Simulation summary

| Compound | System | Theory | Remark | Segregation energy relative to the equivalent site in bulk NiAl (negative if bound), most stable site [eV] |
|---|---|---|---|---|
| CsCl-type NiAl Σ3 (111)[1-10] symmetric tilt boundary with Ru replacing Ni | 1.76 solutes per nm² of boundary | DFT-PBEsol | not checked against measurements | -0.16 |